Ta on Al's site in Ga3AlP4 (P-43m) (an ordered alloy) was studied in DD-RSH-CAM (remark: a charge may not be stable), where its lowest stable charge state q equals -1 e.